SnZrSrBaO6 in #47 by GGA-PBEsol => average distance between Sr and its 12 nearest neighbours 2.905 Å
TiZrSrBaO6 in #25 by GGA-PBEsol => average distance between Sr and its 12 nearest neighbours 2.872 Å